Computed values

Ga4Sb3P (P-43m); PET-MAD-S 1.6 (machine-learned potential); mean atomic volume 26.5 Å3/atom
Mo1 N2 Ti1 (P-6m2, No. 187); SevenNet-l3i5 (machine-learned potential); bulk modulus B0 272 GPa
yttrium(III) nitride, (001) film, around 7 Å in thickness; HSE03; conduction band minimum below the vacuum level 2.56 eV
Ga2 Na1 Zn2 (I4/mmm, No. 139); PET-MAD-S 1.6 (machine-learned potential); mean atomic volume 18.5 Å3/atom